DFT results

## Sn2SrO3 (010) surface (No. 54)
r2SCAN+rVV10 results
surface energy: 0.1 J/m²

## MnO (100) surface (No. 119)
DFT (r2SCAN) results
surface energy: 1.1 J/m²

## In16PbSe7S16 (11-1) surface (No. 5)
DFT (r2SCAN) results
remark: perhaps lowered by a distortion
surface energy: 0.4 J/m²

## Y2PdGe6 (C2/m), (110) surface
DFT (r2SCAN) results
surface energy: 1.1 J/m²

## La4NiCd (F-43m), (100) surface, no spin
DFT (r2SCAN) results
surface energy: 0.9 J/m²

## Ba2CaB2N4 (Cmmm), (100) surface
r2SCAN+rVV10 results
surface energy: 1.1 J/m²

## Zr2Ge (111) surface (No. 140)
DFT (r2SCAN) results
surface energy: 2.0 J/m²

## MnZr2Ge2 (211) surface (No. 127)
DFT (r2SCAN) results
surface energy: 1.5 J/m²

## Bi2Ti5O13 (P-1), (20-3) surface
r2SCAN+rVV10 results
surface energy: 1.1 J/m²

## Zn2Cu2Ni9V3 (001) surface (No. 11)
DFT (r2SCAN) results
surface energy: 1.2 J/m²

## AuTlSe (110) surface (No. 63)
DFT (r2SCAN) results
surface energy: 0.1 J/m²

## Ga12Cs6Ge13Si4Sb5 (311) surface (No. 216)
r2SCAN+rVV10 results
surface energy: 0.7 J/m²

## SnPbPd (100) surface (No. 64)
DFT (r2SCAN) results
surface energy: 0.6 J/m²

## AlMg2AgSe4 (102) surface (No. 121)
r2SCAN+rVV10 results
surface energy: 0.6 J/m²

## Ga8Cu3Ir3 (221) surface (No. 221)
DFT (r2SCAN) results
remark: perhaps lowered by a distortion
surface energy: 0.8 J/m²

## RbScTe2 (I4/mcm), (110) surface
r2SCAN+rVV10 results
remark: may be polar
surface energy: 0.7 J/m²